First-principles data

* Fd-3m Si with [Tl_Si] = 1.5×10²¹ cm⁻³ (3.12% of lattice sites), without spin-orbit coupling, periodic arrangement of neutral dopant atoms, undoped bulk r2SCAN cell dimensions: LAK on r²SCAN geometries (remark: the same calculation in HSE06 missed its lab check) calculated change in the band gap on doping (between the host-like band edges) -0.305 eV
* gas-phase dissociative electron attachment e⁻ + Si(O)HMe → SiHMe + O⁻: r²SCAN-D4//ωB97X-D3(BJ) (remark: not checked against measurements) thermochemical threshold energy at 0 K 5.14 eV
* Cu(111) (clean surface), HfI4 adsorbed on a full inhibitor layer of butanethiol (bound by BuSH → C4H9S* + ½ H2; 6.1 per nm²), 1.48 nm² slab cell, gas phase at 10 Pa: transition-state theory on optB88-vdW//r²SCAN+rVV10 (remark: not checked against measurements; with estimated vibrations) log10 of the equilibrium fractional coverage by the intact molecule, ignoring reactions (250 °C) -9.4
* bare Ru(0001), surface Ru atom (bonded to H and 9 Ru, and to C of the adsorbate; level with the adsorbate-free surface's top heavy atom) beside reacted tricarbonyl(2,3-dimethylbutadiene)ruthenium (split into C8H10O2Ru (on Ru) and CO (on Ru)), coverage 0.99 per nm²: r²SCAN+rVV10 (remark: other products may be lower) bond length Ru-H 1.92 Å, shortest bond length Ru-Ru 2.58 Å, longest bond length Ru-Ru 2.74 Å, bond length Ru-C (to the adsorbate) 2.27 Å